First-principles data

r2SCAN+D4 run on TiBi (P4/nmm) finished: bulk modulus = 38 GPa
TASK run on lonsdaleite Si finished: computed excess of the least direct gap over the band gap in TASK = 0.95 eV
a symmetry test for piezoelectricity run on BaO6RbTaTi (P6_3/mmc) finished: largest coupling of a longitudinal thickness vibration = 0.0 %, largest longitudinal piezoelectric strain coefficient = 0.0 pC/N, size of the longitudinal piezoelectric coefficient d along c = 0.0 pC/N, largest longitudinal piezoelectric stress coefficient = 0.00 C/m², largest transverse coefficient e31,f of a clamped film = 0.00 C/m², largest longitudinal piezoelectric voltage coefficient = 0.0 mV m/N
r2SCAN, from the optical spectrum run on Bi2Ca (Cmcm) finished: plasma energy of the free electrons = 5.06 eV
r2SCAN+rVV10 run on (001) H3O3PdSr4 surface (I4mm) finished: surface energy = 0.83 J/m2
vdW-DF-cx run on TlY2Te4 (R-3m) finished: density = 6.38 g/cm³, energy above competing phases = 106 meV/atom, states at Fermi level = 0.45 per eV per atom
r2SCAN+rVV10 run on Ba2Bi2Ca (Pnma) finished: volume = 39.9 Å³/atom
r2SCAN+rVV10 run on TlHg3Cd3SnAs3Se12 (P1) finished: shear modulus = 8 GPa, Young's modulus = 21 GPa
r2SCANh run on FeO3Y (R3c) finished: net moment = 0.00 μB/atom
r2SCAN run on GdN2Y (R-3m) finished: density = 7.57 g/cm³, energy above competing phases = 3 meV/atom, cohesive energy = 6.30 eV/atom
r2SCAN run on O11SnSrV2W (Cc) finished: bulk modulus = 61 GPa
r2SCAN run on FeCo2Si6 (I4/mmm), (102) surface finished: work function = 5.11 eV
PBEsol run on CdLuTl5Zr (P4/mmm), compare: mixture finished: volume in PBEsol = 23.54 Å³ per atom, formation energy in PBEsol = -0.130 eV per atom
r2SCAN run on H24Ni7Sr8 (Pm-3m) finished: density = 4.72 g/cm³, energy above competing phases = 5 meV/atom, cohesive energy = 3.13 eV/atom, states at Fermi level = 0.14 per eV per atom
r2SCAN+rVV10 run on AuAsTe (C2/c) finished: energy of formation = -0.05 eV/atom
rev-vdW-DF2 run on β-SeSn finished: density = 6.13 g/cm³, energy above competing phases = 10 meV/atom; vs observed: SeSn (orthorhombic, Pnma): density 6.18 g/cm³
r2SCAN run on O6Sr2TaTi (Fm-3m) finished: density = 6.61 g/cm³, energy above competing phases = 1 meV/atom, cohesive energy = 6.67 eV/atom, states at Fermi level = 0.22 per eV per atom
r2SCAN run on C2MgTc (P6_3/mmc) finished: net moment = 0.00 μB/atom
r2SCAN, with a core hole run on Cu7Ge2 (P-62m), element: Cu finished: mean Cu 2p3/2 binding energy with a core hole = 933.13 eV, range of the Cu 2p3/2 binding energies over the sites = 0.40 eV
r2SCAN run on BeTiN2 (P3m1) finished: volume = 8.8 Å³/atom
r2SCAN+U run on Mn2Ge3O8 (C2/m) finished: density = 5.43 g/cm³, energy above competing phases = 4 meV/atom
r2SCAN run on AlAuTe2 (I-42d) finished: density = 6.63 g/cm³, cohesive energy = 3.23 eV/atom
r2SCAN+rVV10 run on LuNa2S2 (P-3m1) finished: volume = 25.2 Å³/atom
r2SCAN+U run on Be4Fe3O24Si6Zn5 (P1) finished: volume = 11.2 Å³/atom